{"formula": "bare Ru(0001)", "case": "reaction Ru(dmbd)(CO)3 → C9H9O3Ru* + H* (by C-H scission; Ru(dmbd)(CO)3 = tricarbonyl(2,3-dimethylbutadiene)ruthenium) at a full inhibitor layer of acetic acid (bound by AcOH → C2H3O2* + ½ H2; 7.6 per nm²), less one molecule per cell,, 1.57 nm² cell", "xc": "r2SCAN+rVV10", "Bader partial charge on the reacting Ru atom in the transition-state structure [e]": 0.08, "Bader partial charge on the reacting C atom in the transition-state structure [e]": -0.07, "Bader partial charge on the reacting H atom in the transition-state structure [e]": -0.16}
{"formula": "bare Cu(111)", "case": "reaction RuO4 → RuO3* + O* at a full inhibitor layer of methanethiol (bound by MeSH → CH3S* + ½ H2; 6.1 per nm²), 1.48 nm² cell", "xc": "r2SCAN+rVV10", "Bader partial charge on the reacting Ru atom in the transition-state structure [e]": 1.66, "Bader partial charge on the reacting O atom in the transition-state structure [e]": -1.05}
{"formula": "OH-terminated disordered RuO₂ layer on Ru(0001) at 3.8 OH/nm², modelling native ruthenium oxide", "case": "reaction MoCl5 → MoCl4* + Cl* at a full inhibitor layer of acetic acid (bound by AcOH + OH* → C2H3O2* + H2O; 3.8 per nm²), less one molecule per cell,, A = 1.57 nm² per cell", "xc": "r2SCAN+rVV10", "remark": "one patch of a glass that a learned potential made; the reference layer relaxed to a lower form", "Bader partial charge on the reacting Ru atom in the transition-state structure [e]": 1.56, "Bader partial charge on the reacting Mo atom in the transition-state structure [e]": 2.18, "Bader partial charge on the reacting Cl atom in the transition-state structure [e]": -0.44}